DFT results

DFT-r2SCAN gives Mn₃PdRh₂Te₃ (Imm2) an enthalpy of formation of -0.46 eV atom⁻¹. DFT-r2SCAN gives ScNbGe (P-62m) an enthalpy of formation of -0.56 eV atom⁻¹. r²SCAN+D4 predicts that P₂S₂ (P2₁/m) has an enthalpy of formation of 0.09 eV atom⁻¹. In the lab, P4S4 (phase not stated) shows a formation enthalpy of -170.5 kJ/mol (298 K). DFT-r2SCAN predicts that ScZrTaB₆ (R3m) has a bulk modulus of 254 GPa. DFT-r2SCAN gives K₃Ru₂O₈ (R3̄m) (remark: the magnetic order is undecided) a maximum on-site magnetic moment of 0.60 μB, a Js of 0.16 T, a spin polarization ratio at the Fermi energy (absolute value) of 100 % and an energy of the lowest non-ferromagnetic order relative to the ferromagnetic state of 3 meV per magnetic atom. r²SCAN+U predicts that MnAl2O5 (C2/c) has a computed direct gap Eg^dir of 1.57 eV. DFT-PBE predicts that V₄Zn₅ (I4/mmm) has a density of 6.99 g/cm3, an energy relative to the most stable decomposition products of -14 meV atom⁻¹, a cohesive energy per atom of 3.06 eV atom⁻¹ and a DOS(EF) of 0.79 per eV per atom. DFT-PBE gives LaGaSb2 (C2221) an enthalpy of formation of -0.70 eV atom⁻¹.